- BaSr3Pt (Pmn21): r2SCAN+rVV10 states at the Fermi level 0.57 per eV per atom
- FrCmCl4 (P-1, triclinic): r2SCAN+rVV10 net moment 0.00 μB per formula unit
- RhAuZn2 intermetallic (I4/mmm, tetragonal): DFT (r2SCAN) field gradient Vzz (Rh) 4.98 ×10²¹ V/m², field gradient's asymmetry (Rh) 0.00, field gradient Vzz (Zn) -1.87 ×10²¹ V/m², field gradient's asymmetry (Zn) 0.00, quadrupole coupling size (Zn) 5.53 MHz, highest NQR line (Zn) 1.66 MHz
- iridium cadmium hydride (Ir2Cd3H12) (P1, triclinic): DFT (r2SCAN) hole mass (at 7° from a) 0.37 m_e, hole mass (at 10° from [1−1−1]) 0.81 m_e, hole mass (at 32° from the normal to the ac plane) 3.3 m_e
- scandium zirconium oxide (Sc2ZrO) (Cmmm, orthorhombic): DFT (r2SCAN) volume 17.6 Å³/atom
- Ti5Si2Sb2 (Cmce, orthorhombic): DFT (r2SCAN) unscreened plasma energy of free electrons 1.83 eV, least unscreened plasma energy over polarisations 1.75 eV, lowest plasmon 18.09 eV, sunlight absorbed by an opaque piece 48 %, daylight through a 10 nm film 30 %, width of hyperbolic range 0.00 eV
- RaTe2O6 (Cmcm, orthorhombic): DFT (r2SCAN) mean electron mass 1.10 m_e
- cesium neptunium zirconium selenide (Cs2Np2ZrSe6) (C2/m, monoclinic): r2SCAN+rVV10 hole mass (along b) 0.40 m_e, hole mass (along a) 0.52 m_e, hole mass (normal to the ab plane) 32 m_e
- strontium tin antimonide (SrSnSb2) (I4/mcm, tetragonal): r2SCAN+rVV10 absorption of a small sphere in water (400 to 700 nm) 8.8 μm²/μm³, absorption of a small sphere in water (700 to 1350 nm) 2.4 μm²/μm³
- sodium chromium zirconium sulfide (Na3CrZr2S6) (C2/m, monoclinic): hybrid DFT (HSE06) calculated band gap 0.00 eV
- thallium vanadium fluoride (Tl2VF5) (C2/c, monoclinic): r2SCAN+U energy above hull 0.0 meV/atom, density 6.83 g/cm³, formation energy with spin-orbit coupling -2.565 eV/atom
- K3CuPd2F9 (C2/m): DFT (r2SCAN) hole mass (at 2° from [10−1]) 0.74 m_e, hole mass (along b) 2.0 m_e, hole mass (at 18° from [101]) 2.3 m_e